compound & space group & system & theory & remark & result \\
\hline
In2MnTeO8 & Cmmm & - & r2SCAN+rVV10 & - & ΔE$_{f}$ -1.7 eV per atom \\
La$_{3}$RhNi$_{2}$Sn$_{3}$ & P-62m & - & HSE06 hybrid DFT & - & calculated E$_{gap}$ 0.0 eV \\
CaRhAsF & P4/nmm & (100) surface, 10.0 Å film & HSE06 hybrid DFT & - & N(E) within ~0.2 eV of E$_{F}$ 0.167 states/eV per atom \\
AsSe$_{2}$ & - & neutral $\mathrm{V_{As}}$ in a sheet, supercell of 30 atoms & HSE06 hybrid DFT & doubtful: the k-mesh, or the interpolation on it, may be too coarse & calculated widest gap in the density of states around E$_{F}$ 1.247 eV; net spin magnetisation per cell 1 Bohr magnetons; max. atomic spin moment m$_{s}$ 0.196 Bohr magnetons \\
MoMn$_{2}$Ga & P4/mmm & (110) surface plane, 8.4 Å thick layer & PBEsol+DMFT & - & largest long-lived d-shell local moment in the paramagnetic state 3.224 Bohr magnetons; highest instantaneous on-site magnetic moment of the d electrons 3.486 Bohr magnetons \\
V2CSn MAX phase & P63/mmc & (11-20) surface, 7.7 Å film & HISS & - & electron work function 4.0 eV \\
ferroelectric lithium tantalate & - & $\mathrm{Ge_{O}}$, substituted fraction x = 1/24 & r2SCAN+D3(BJ) & - & substitutional energy 9.8 eV \\
Co$_{8}$Pt & I4/mmm & neutral $\mathrm{V_{Co}}$ (next to 11 Co and 1 Pt), supercell of 27 atoms & HSE06 hybrid DFT & doubtful: the cells may be in different spin or electronic states, so their differences needn't come from the stated change & N(E) within ~0.4 eV of E$_{F}$ 0.281 states/eV per atom; spin polarization near E$_{F}$ -34.59 %; net spin magnetisation per cell 46.34 Bohr magnetons; max. atomic spin moment m$_{s}$ 2.185 Bohr magnetons \\